one-shot HSE06 on r2SCAN+rVV10 orbitals and geometries run on unsupported 8-cation-layer HfO2 (-101) slab cleaved from the monoclinic P21/c phase, after adsorption of 4 H2O per 35 Å² on each of the two surfaces (remark: not checked against measurements; some molecules are loosely bound and turn easily; sensitive to the arrangement of H; the k-mesh can miss a band edge) finished: electron affinity E_vac − EC (bulk EC, avg. of both faces) = 1.92 eV
DFT-PBEsol run on SiO2(101) (α-cristobalite, 4.9 single silanols/nm²), band of the O-H stretch of hydrogen-bonded OH bonded to Si (one mode per cell) at the reacting site before the step O-Hf(OMe)3* + H2S → O-Hf(OMe)2(SH)* + MeOH (earlier: Hf(OMe)4 monomer binds at O-H and loses OMe as MeOH), 1.6 nm² per periodic cell (remark: not checked against measurements) finished: infrared intensity I⊥ (per cell, field perpendicular to the surface plane) = 270 km/mol